Simulation summary

F on the clean (001) surface of monoclinic HfO$_2$, coverage of 0.95 nm⁻²; r²SCAN+rVV10 (remark: the surface is metastable, as it has a lower form; a bond of the surface opens); shortest bond length between an F atom of the adsorbate and an Hf atom of the surface 2.02 Å